Simulation summary

Task: estimate the HSE06 result for K2CdSnBr6 (R3).
Answer: computed direct gap E_g,dir 3.045 eV